| Formula | Space group | Functional | Magnetic moment [Bohr magnetons per atom] |
|---|---|---|---|
| TaK₂SbO₆ | P4/mmm | hybrid DFT (HSE06) | 0.00 |